{"formula": "Al(CH3)(ads) on Al3Sc(111), mixed Al–Sc termination", "case": "surface cell area 1.16 nm²", "xc": "RPBE//rev-vdW-DF2", "remark": "not checked against measurements; at best metastable in rev-vdW-DF2; a forced packing, past saturation", "mean formation energy per adsorbate (11.2 per nm², against Al(s), CH4(g) and H2(g)) [eV]": 1.24}
{"formula": "bare Ru(0001) slab", "case": "C atom (in C8H20N2Si; bonded to 3 H and C; one of 4 alike) of reacted SiH2(NEt2)2 (split into C8H20N2Si (on Ru) and 2 × H (on Ru)), surface concentration Γ = 0.63 nm⁻²", "xc": "r2SCAN ΔSCF on r2SCAN+rVV10 geometries", "remark": "not checked against measurements; other products may be lower; a charge-transfer final state, so the main line may lie higher", "core-level C 1s binding-energy shift (relative to C bonded to 3 H and C in gaseous SiH2(NEt2)2, after adding the adsorbate-free surface's work function) [eV]": -0.20, "final-state (screening) part of the C 1s shift (relative to C bonded to 3 H and C in gaseous SiH2(NEt2)2, after adding the adsorbate-free surface's work function) [eV]": -1.46}
{"formula": "elemental silicon-I", "case": "F(i)-S(Si) pair, charge state +1, C1 symmetry", "xc": "HSE06 at r2SCAN's lattice", "bond length F-Si (at the defect, 64-site cell, one k-point) [Å]": 1.614, "mean distance from S to 3 Si neighbours (for the defect's S, 64-site cell, one k-point) [Å]": 2.296}
{"formula": "the reaction C2* → 2 C* on Pt(111)", "xc": "r2SCAN+rVV10//rev-vdW-DF2", "remark": "the same calculation in rev-vdW-DF2 missed its lab check; no saddle, as the path falls straight to the products", "energy of the proposed path's top above the adsorbed reactant [eV]": 0.02}
{"formula": "zinc-blende gallium monoarsenide", "sg": "F-43m", "case": "Be(Ga), N_defect = 1e20 cm^-3, charge state -1, free-carrier scattering omitted", "xc": "r2SCAN + T-matrix and Boltzmann transport", "remark": "this method missed its lab check on dopants that give free carriers", "mean phonon-defect scattering rate from the mass change alone (0.5 THz) [ns⁻¹]": 0.0081, "mean phonon-defect scattering rate from the mass change alone (1 THz) [ns⁻¹]": 0.14, "mean phonon-defect scattering rate from the mass change alone (1.5 THz) [ns⁻¹]": 0.86, "mean phonon-defect scattering rate from the mass change alone (2 THz) [ns⁻¹]": 4.7, "mean phonon-defect scattering rate from the mass change alone (3 THz) [ns⁻¹]": 38, "mean phonon-defect scattering rate from the mass change alone (4 THz) [ns⁻¹]": 12}
{"formula": "the reaction C2H4* → CH2CH* + H* on Mo/N-terminated β-Mo2N(001)", "xc": "harmonic transition-state theory on optB88-vdW//rev-vdW-DF2", "remark": "the same calculation in rev-vdW-DF2 missed its lab check on barriers", "log10 of the forward rate constant in s⁻¹ (200 °C)": 7.8, "log10 of the forward rate constant in s⁻¹ (300 °C)": 8.7, "log10 of the forward rate constant in s⁻¹ (400 °C)": 9.4, "log10 of the backward rate constant in s⁻¹ (300 °C, per site at unit coverages)": 7.6, "log10 of the reaction probability per collision from the gas (300 °C)": 0.0}
{"formula": "a shorted capacitor of wurtzite GaN (0001) between Au(111) electrodes", "case": "8 cation planes thick, fcc Au strained to fit the film, abrupt single-domain model, planes counted from the interface that the polarization points away from", "xc": "r2SCAN+rVV10", "remark": "not checked against measurements", "out-of-plane polar cation-anion offset in cation plane 1 [Å]": 0.59, "out-of-plane polar cation-anion offset in cation plane 2 [Å]": 0.62, "out-of-plane polar cation-anion offset in cation plane 3 [Å]": 0.62, "out-of-plane polar cation-anion offset in cation plane 4 [Å]": 0.62, "out-of-plane polar cation-anion offset in cation plane 5 [Å]": 0.62, "out-of-plane polar cation-anion offset in cation plane 6 [Å]": 0.62}
{"formula": "(11-20) slab in vacuum with 10 cation layers cleaved from bulk wurtzite AlN (space group P6_3mc)", "case": "3 HF adsorbed on each surface per 27 Å² cell", "xc": "r2SCAN+rVV10", "remark": "not checked against measurements", "spacing between cation layers 1 and 2 (counted from the surface, mean of both faces) [Å]": 1.828, "spacing between cation layers 2 and 3 (counted from the surface, mean of both faces) [Å]": 1.458, "spacing between cation layers 3 and 4 (counted from the surface, mean of both faces) [Å]": 1.593, "spacing between cation layers 4 and 5 (counted from the surface, mean of both faces) [Å]": 1.529, "spacing between cation layers 5 and 6 (counted from the surface, mean of both faces) [Å]": 1.568}
{"formula": "aqueous cleavage of the Si-O bond of SiF2-O in the ring SiF2O(SiH2O)3 (a cluster model of SiO2) by HF2⁻", "case": "associative pathway, 3 additional explicit waters, etchant concentration 1 mol/L", "xc": "r2SCAN-D4/SMD//B3LYP-D4", "remark": "this method missed its lab check; the change with temperature is unreliable", "log10 of the Eyring rate per bond in s⁻¹ (80 °C, 1 mol/L of etchant)": 8.4}
{"formula": "gaseous YH(OEt)2⁺", "case": "doublet, cation of: diethoxohydridoyttrium", "xc": "ωB97X-D3(BJ)", "Hirshfeld charge on the Y atom [e]": 1.20, "Hirshfeld charge on the lone H on the central Y [e]": 0.14, "Hirshfeld charge on each ethoxo ligand [e]": -0.17, "Hirshfeld spin population on the Y atom": 0.14, "Hirshfeld spin population on the lone H on the central Y": 0.85, "Hirshfeld spin population on each ethoxo ligand": 0}
{"formula": "a-InGaZnO4 (cooling rate 3 K/ps)", "case": "O atom (bonded to 3 In; 3.30 Å from the defect) at interstitial H (charge +1; as a hydroxyl; nearest metals Ga at 2.5 Å, Ga at 2.5 Å, In at 2.7 Å, In at 2.7 Å and In at 3.0 Å)", "xc": "HSE06 on r2SCAN geometries", "remark": "such values missed their lab check; a learned potential made the glass", "quadrupole coupling C_Q of ¹⁷O [MHz]": 5.02}
{"formula": "CH2CCCHCHCHC adsorbed on Rh(211)", "xc": "rev-vdW-DF2", "remark": "this method missed its lab check", "formation energy (against CH4(g) and H2(g)) [eV]": 5.87}
{"formula": "polar orthorhombic (Pca21) ZrO2 with Y on 6.25% of the cation sites and Ta on 6.25% of the cation sites", "case": "(001) film at -2% biaxial strain, one quasi-random Zr28Y2Ta2O64 cell, lowest unconstrained path found for polarization reversal in 32 formula units", "xc": "r2SCAN", "remark": "not checked against measurements", "switching barrier [meV per formula unit]": 31.1}
{"formula": "bare Mo(110) slab", "case": "C atom (in C5H4; bonded to H and 2 C, and to 2 Mo of the surface; one of 2 alike) of the adsorbed product of the step C5H5* → C5H4* + H* (earlier: Cp is adsorbed alone), surface concentration Γ = 0.89 nm⁻²", "xc": "r2SCAN ΔSCF on r2SCAN+rVV10 geometries", "remark": "not checked against measurements; the product may have lower forms", "core-level C 1s binding-energy shift (relative to C bonded to H and 2 C in gaseous CpH, 1.35 and 1.46 Å from its heavy neighbours, after adding the adsorbate-free surface's work function) [eV]": -1.04, "initial-state part of the C 1s shift (relative to C bonded to H and 2 C in gaseous CpH, 1.35 and 1.46 Å from its heavy neighbours, after adding the adsorbate-free surface's work function) [eV]": 2.12, "final-state (screening) part of the C 1s shift (relative to C bonded to H and 2 C in gaseous CpH, 1.35 and 1.46 Å from its heavy neighbours, after adding the adsorbate-free surface's work function) [eV]": -3.16}
{"formula": "HCl adsorbed on amorphous SiO2 with 4.1 F per nm²", "case": "adsorbed without dissociation, 0.69/nm²", "xc": "HSE06-D3//r2SCAN+rVV10", "remark": "not checked against measurements; one small patch, and a learned potential made the glass; the surface is metastable, as it has a lower form", "adsorption energy (negative if bound) [eV]": -0.31}
{"formula": "monoclinic (P21/c) ZrO2 with Sc on 6.25% of the cation sites and Mo on 3.12% of the cation sites", "case": "stress-free, one quasi-random Zr29Sc2MoO64 cell", "xc": "r2SCAN+rVV10", "monoclinic angle [degrees]": 99.2, "volume per cation site [Å³]": 34.82}
{"formula": "Nb (columbium)", "sg": "Im-3m", "case": "N(i), most favorable site, N 6-fold coordinated to Nb, μ_N referenced to NH3 consumed and H2 formed", "xc": "r2SCAN", "remark": "this method missed its lab check on heats of solution", "solution energy (without zero-point energy) [eV]": -1.86, "solution energy (with zero-point energy) [eV]": -2.28}
{"formula": "cleavage of the Ge–O bond by aqueous OH⁻ in the Ge(OH)3-OGeH3 cluster model of GeO2", "case": "associative pathway, 3 additional explicit waters, etchant concentration 1 mol/L", "xc": "ωB97M-V/C-PCM//B3LYP-D4", "remark": "this method missed its lab check; the change with temperature is unreliable", "log10 of the Eyring rate per bond in s⁻¹ (80 °C, 1 mol/L of etchant)": 7.5}
{"formula": "self-trapped holes (a peroxide at charge +2) in amorphous In-Ga oxide (In:Ga = 3:1)", "case": "on atoms within a few Å of an O site at the top of the valence band, originally bonded to Ga at 1.81 Å, In at 2.08 Å, In at 2.09 Å", "xc": "r2SCAN", "remark": "a learned potential made the glass; not checked against measurements, and a related check on crystals missed; one site in one model", "transition level below conduction band (+2/0) [eV]": 1.20, "transition level above valence band (+2/0) [eV]": 0.06}
{"formula": "NiSi (nickel monosilicide)", "sg": "Pnma", "case": "S(i) migration, parallel to [010], the direction of highest diffusivity, in 1 bar H2S + 1 bar H2, treated as a dilute solid solution with no compound phases, at equilibrium S replaces one Ni and pushes it off its site", "xc": "r2SCAN + harmonic transition-state theory", "remark": "not checked against measurements; the small cell strains the saddle, raising its energy; the barrier within one plane is at rougher settings; one saddle of the network is mostly a move of host atoms, with an assumed prefactor; an unconverged hop may be higher; a lower path may have been missed", "log10 of the permeability in atoms/(m s) (100 °C)": -50.6, "log10 of the permeability in atoms/(m s) (400 °C)": -19.4, "log10 of the permeability in atoms/(m s) (800 °C)": -4.9}
{"formula": "the aqueous equilibrium [B(OH)4]⁻ + C3H4O4 ⇌ [B(C3H2O4)(OH)2]⁻ + 2 H2O", "case": "ligand, in any protonation state: malonate", "xc": "DLPNO-CCSD(T)/CBS//B3LYP-D4 plus ωB97M-V/SMD solvation with no outer waters", "remark": "not checked against measurements, and ωB97M-V/SMD's mean absolute error on binding constants is 8.1 log units", "log10 of the equilibrium constant at 25 °C": 12.1}
{"formula": "vanadium oxide (VO3)", "sg": "C2/m", "xc": "optB88-vdW//rev-vdW-DF2", "remark": "not checked against measurements; has imaginary modes; open d shells are described poorly without a U", "harmonic enthalpy of formation at 298 K (from solid V and O2 gas at 1 bar) [eV/atom]": -2.128}
{"formula": "gas-phase reaction SnCl3(StBu) → SnCl3(SH) + Me2C=CH2", "xc": "PBE0-D3(BJ)", "remark": "not checked against measurements", "reaction enthalpy at 298 K [kJ/mol]": 91.9, "reaction entropy at 298 K and 1 bar [J/(mol K)]": 193}
{"formula": "Ti(NH3)Cl3* dissociation into TiCl3* and NH3* on the N/Ti-terminated TiN(100) surface", "xc": "optB88-vdW//rev-vdW-DF2", "remark": "the same calculation in rev-vdW-DF2 missed its lab check", "activation barrier from the adsorbed reactant [eV]": 0.74}